Calculated properties

Al3Co3Ru3ZrHf2 in Imm2 / r2SCAN+rVV10 / energy of mixing from HfRuCoAl and ZrRuCoAl in the F-43m structure: 0.344 meV/atom
Pt3Al in Pm-3m / AM05 / density of states within about 0.4 eV of the Fermi level: 0.607 states/eV per atom
CoIr3 in P-6m2, ruthenium atom occupying a cobalt lattice site (RuCo), site fraction 1/9 / MACE-MPA-0 (machine-learned potential) / substitution energy: -0.04 eV
Al3MoSc4 in I4/mmm / DFT-HSE06 / bulk modulus: 93 GPa
Mn2Rh6B in Fm-3m, neutral B vacancy, 36-atom cell / DFT-r2SCAN / density of states within about 0.4 eV of the Fermi level: 1.043 states/eV per atom / spin polarisation near the Fermi level: 28.17 % / largest spin moment on one atom: 4.144 μB
PbSO3 in P21/m, (010) surface, 10.6 Å film / DFT (LDA) / ionization energy: 6.36 eV
Au6RuHf2 in C2/m / DFT-PBEsol / bulk modulus: 180 GPa
HgZn3STe3 in P3m1, neutral Hg-on-S antisite, 32-atom cell, from the pure elements / DFT-r2SCAN / formation energy: 3.17 eV